DFT results

| Formula | Symmetry | Theory | Mean Bader effective charge Q_B of Cs [e] | Mean Bader effective charge Q_B of Zn [e] | Mean Bader effective charge Q_B of Sb [e] | Mean Bader effective charge Q_B of O [e] |
|---|---|---|---|---|---|---|
| rhombohedral CsZn4Sb3O12 | R3, #146 | r²SCAN | 0.86 | 1.36 | 3.04 | -1.28 |